DFT results

| Crystal | Case | Method | Remark | Result |
|---|---|---|---|---|
| N_O defect in a-In-Ga-Zn-O with a cation ratio of In:Ga:Zn = 1:1:4 | at an O site originally bonded to Ga at 1.82 Å, Zn at 1.89 Å, Zn at 1.92 Å, Fermi level at the conduction band minimum, against ½N2 and ½O2 | HISS | a learned potential made the glass; not checked against measurements, and a related check on crystals missed; a single hole may be bound too weakly; one site in one model | formation energy (charge 0) 4.50 eV |
| amorphous In-Ga-Zn oxide (In:Ga:Zn = 4:2:3) | Ga atom (bonded to 5 O; 3.43 Å from the defect) at an O vacancy (charge 0; the missing O was bonded to 3 In and 1 Zn; nearest metals In at 1.9 Å, In at 2.2 Å, Zn at 2.3 Å, In at 2.3 Å and Zn at 3.2 Å) | HSE06 on r²SCAN geometries | such values missed their lab check; a learned potential made the glass; it may ionize in a larger cell | quadrupole coupling C_Q of ⁷¹Ga 12.3 MHz |